First-principles data

According to r2SCAN ΔSCF on r2SCAN+rVV10 geometries, a surface Ir atom (bonded to O and 9 Ir, and to I of the adsorbate; 1.2 Å below the adsorbate-free surface's top heavy atom; one of 2 alike) beside intact adsorbed TiI4 on p(2×2)-O/Ir(111) (0.25 ML, fcc hollow) (surface concentration Γ = 0.98 nm⁻²) (remark: its lab check passed, but had no case like this; at best metastable, as a reacted form is lower; a bond of the surface opens) has an Ir 4f7/2 BE (vs. E_F, one-point calibration to experiment) of 60.71 eV, an iridium 4f7/2 core-electron binding energy shift (ΔCEBE) from the same level in the substrate of -0.10 eV, an Ir 4f7/2 XPS shift due to initial-state effects, measured from the substrate's own peak of -0.13 eV and a relaxation contribution to the Ir 4f7/2 chemical shift with respect to the substrate peak of 0.03 eV.